Computed values

crystal  symmetry  case  method  average displacement of first-nearest-neighbor atoms away from the defect site [Å]  maximum displacement of a host atom from its unrelaxed position [Å]
B1 PbS  -  neutral sulfur antisite on the lead site, 32-atom supercell  DFT-PBEsol  0.020  0.299
SnIn3Au2  R3m, No. 160  neutral gold antisite on the indium site (site 1 of 3), 24-atom supercell  DFT-PBEsol  0.041  0.102
ZnCdAsCl  R3m, No. 160  neutral cadmium antisite on the zinc site, 28-atom supercell  DFT-PBEsol  0.146  0.148
ordered Sn1.5Ge1.5N4  Pm, No. 6  neutral tin antisite on the germanium site (site 3 of 3), 28-atom supercell  DFT-PBEsol  0.141  0.260
SnGeSTe  R3m, No. 160  neutral vacant tellurium site, 28-atom supercell  DFT-PBEsol  -0.054  0.594
C2Si  P3m1, No. 156  neutral vacant carbon site (site 1 of 4), -1.2% biaxial strain in the (0001) plane (cubic {111}), 24-atom supercell  DFT-PBE  0.210  0.329
AlGaIn2Sb4  R3m, No. 160  neutral indium antisite on the gallium site, 32-atom supercell  DFT-PBEsol  0.110  0.134
YScO3  P-1  neutral Y-on-Sc antisite, 30-atom cell  DFT-r2SCAN  0.078  0.238
Sn4RuLi  I4/mcm, No. 140  neutral lithium antisite on the tin site, 24-atom supercell  DFT-PBE  -0.016  0.217
ordered WS0.5Se1.5  P3m1, No. 156  neutral sulfur antisite on the selenium site (site 3 of 3), 24-atom supercell  PBE+D3(BJ)  -0.023  0.023
CaSO4  P6222, No. 180  neutral vacant calcium site, 36-atom supercell  DFT-PBEsol  0.070  0.154
PtSrAs  P63/mmc, No. 194  neutral vacant strontium site, 24-atom supercell  DFT-r2SCAN  0.001  0.044
InS  P-6m2, No. 187  neutral vacant indium site (site 2 of 2), 32-atom supercell at +3% (0001) epitaxial strain  PBE+D3(BJ)  0.129  1.192
Nb2S3Se  P3m1  neutral S vacancy (site 3 of 3), 24-atom cell  PBE+D3(BJ)  0.171  0.326
Ga5AlP2As4  Pm  neutral P-on-As antisite (site 3 of 4), 24-atom cell  DFT-PBEsol  -0.056  0.067
Li2NbBiO6  R3  neutral Li-on-Nb antisite, 40-atom cell  DFT-PBEsol  -0.028  0.512